First-principles data

the reaction SiH2I2* → SiHI2* + H* on Si-terminated PtSi(011) (axes b < a < c) precovered with 3.8 CH2CHCH2 per nm², 1.58 nm² cell | rev-vdW-DF2 (remark: this method missed its lab check on clean surfaces' barriers; the barrier may be too high, as the path starts above the reactants' lowest state; the layer rearranges into a higher form than its reference, and a lower one may exist) | energy barrier for the surface reaction from the adsorbed initial state 1.03 eV | reverse activation energy relative to the separately adsorbed products 1.60 eV | transition-state energy referenced to the vapor-phase reactant 0.51 eV
loss of one H atom from adsorbed CHCCHCHCC to the Rh(100) surface, leaving CCCHCHCC* and H* | rev-vdW-DF2 (remark: this method missed its lab check) | energy barrier for the surface reaction from the adsorbed initial state 0.78 eV
step H2O* → OH* + H* on TMM-precovered Ru(10-15) (2.2 TMM/nm²), 1.35 nm² cell, tmm: trimethylenemethane | optB88-vdW//rev-vdW-DF2 (remark: the same calculation in rev-vdW-DF2 missed its lab check on clean surfaces' barriers; the layer rearranges into a lower form than its reference; the layer has a lower arrangement that the search missed; counts from the reactant's rearranged layer; the search may have missed a lower arrangement of the layer) | energy barrier for the surface reaction from the adsorbed initial state 0.67 eV
Ni(CH2CHCH2)2* → Ni(CH2CHCH2)(CH2CHCH)* + H* on Al/Ni-terminated NiAl(110) with 10.7 H per nm² already adsorbed, 0.94 nm² surface supercell | optB88-vdW//rev-vdW-DF2 (remark: the same calculation in rev-vdW-DF2 missed its lab check on clean surfaces' barriers; the layer rearranges into a higher form than its reference, and a lower one may exist) | energy barrier for the surface reaction from the adsorbed initial state 1.41 eV | transition-state energy referenced to the vapor-phase reactant 0.49 eV | coverage-induced shift of the transition-state energy from its clean-surface value, both relative to the gas phase 0.71 eV